First-principles data

Crystal, Symmetry, Method, ΔEf [eV per atom]
In3PdY3Si2, P-62m, DFT-r2SCAN, -0.75
MgPd6P, R-3, DFT-r2SCAN, -0.45
K2AgNp2Se6, P-1, r2SCAN+rVV10, -1.28
Zr3Nd4O12, P-1, DFT-r2SCAN, -3.72
C12H34Cl2N2O2, P-1, r2SCAN+rVV10, -0.33
PtRbCs2O2, Pnnm, r2SCAN+rVV10, -1.07
Tl3InPu2Te6, C2/m, r2SCAN+rVV10, -0.80
UCdBa2S5, Cmc21, r2SCAN+rVV10, -1.92
Al2InPd5, I4/mmm, DFT-r2SCAN, -0.76
Zn2Au4Ag3, C2/m, DFT-r2SCAN, -0.12
ThInNaCl6, P-31c, r2SCAN+rVV10, -2.09
Cd4SeF6, R-3m, DFT-r2SCAN, -2.15